Computed values

Formula, Space group, Case, experiment, Functional, Theoretical band gap E_g [eV]
orthorhombic Sc3SiS2, Immm, +0.5% (001) biaxial strain, -, DFT-PBEsol, 0.00
tetragonal Fe3CoPd2Ni6, P4mm, -, -, HSEsol, 0.00
AlB2-type HfB2, P6/mmm, -, "band gap 0 eV (a metal, no gap)", hybrid DFT (HSE06), 0.00
rhombohedral Sn5S2SeTe2, R-3m, fixed Ge5S2SeTe2 cell, -, hybrid DFT (HSE06), 0.00
InAl4N2P3, R3m, "+2% biaxial strain in the (0001) plane, other dimensions held", -, GW (G0W0@r2SCAN), 0.92
monoclinic Cu2Te, P2_1/c, -, "Cu2Te (phase not stated): optical gap 1.04 eV (approximate value, optical)", HSE06+D3(BJ), 0.51
Ba2TlNbO6, R-3, -, -, hybrid DFT (HSE06), 3.70
triclinic Cu2CdSnTe4, P1, -, -, DFT (LDA), 0.00
P4S9, P21/c, -2% uniaxial strain along [100], -, HSE06+D3(BJ), 3.41
rhombohedral Al6O, R-3m, -, -, DFT-PBEsol, 0.00
trigonal TiSn2Pt2Se10, P3m1, -, -, vdW-DF2, 0.00
Li2HfF6, P-31m, -, -, GW (G0W0@HSE06), 12.51
Mn2Pd5Cu, I4/mmm, -, -, GAM, 0.00
orthorhombic SrPdNiZn5, Imm2, -, -, DFT (r2SCAN), 0.00
trigonal CoPtPd2Si5, P3m1, "[0001] axis strained by +3%, remaining dimensions unchanged", -, DFT (r2SCAN), 0.00
Ca6In2O, Fm-3m, -, -, hybrid DFT (HSE06), 0.00
BaBF5, Pmn21, +0.5% biaxial strain in the (001) plane, -, DFT (r2SCAN), 8.68
tetragonal Zn2PbTe4, I-42m, -, -, DFT (r2SCAN), 0.00
orthorhombic La3NbO7, Cmcm, -, La3NbO7 (phase not stated): band gap 3.9 eV (powder), DD-PBE0, 4.74
cubic Pb2FeMoO6, Fm-3m, fixed Ba2FeMoO6 cell, -, DFT (r2SCAN), 0.00
orthorhombic NbSi, Cmmm, -, -, rSCAN, 0.00
tetragonal CoAg2Cu2, I4/mmm, -1% (001) biaxial strain, -, hybrid DFT (HSE06), 0.00
orthorhombic NbPd2, Immm, +2% [100] uniaxial strain, -, DFT-PBEsol, 0.00
RbIn2TiCl6, R3, -0.75% biaxial strain in the (0001) plane, -, PBEsol+DMFT, 0.75
triclinic ZnMgSe2, P1, -, -, hybrid DFT (HSE06), 2.86
CI4, I-42m, -, -, PBEsol+D3(BJ), 0.37
TiW2Mn, P4/nmm, +2.4% biaxial strain in the (001) plane, -, WC, 0.00
triclinic La4Pd3Rh, P-1, -2% (001) biaxial strain, -, DFT (r2SCAN), 0.00
Pd2S3, R-3, -, -, hybrid DFT (HSE06), 0.00
orthorhombic Ag2POF5, Imm2, fixed Ag2AsOF5 cell, -, DFT-PBEsol, 1.86
YZnSn, P63/mmc, -, -, r2SCAN+SOC, 0.00
GdVO4, I41/amd, +0.75% biaxial strain in the (100) plane, -, hybrid DFT (HSE06), 4.41